Simulation summary

Formula & Symmetry & Case & Functional & Net spin on the atom (in its Voronoi cell) [electrons] & Net s spin on the atom (in its PAW sphere) [electrons] & Net p spin on the atom (in its PAW sphere) [electrons] \\
\hline
diamond cubic Si & Fd-3m & N on Si's site next to a vacancy of Si, charge 0, spin 1/2, about Cs symmetry, nucleus: Si with 4 Si at 2.36 Å, 5.92 Å from the atom with the most spin, mean of 2 alike & HSE & 0.016 & 0.001 & 0.006 \\